Simulation summary

PbHg4S5 (Imm2), +2% biaxial strain in the (100) plane
functional: DFT (LDA)
volume: 26.1 Å³/atom